Simulation summary

Rh adatom on Cu(111) by r2SCAN+rVV10 (remark: functionals disagree on its spin) -> nearest Cu neighbor distance in the transition-state geometry of the most favorable hop 2.37 Å, Δz from the clean surface's topmost atom, at the saddle point of the hop with the lowest activation energy 1.84 Å, net Bader charge at the saddle point of the lowest-energy hopping path -0.13 e, absolute Hirshfeld spin moment of the adatom at the saddle point of the easiest hop 1.13 Bohr magnetons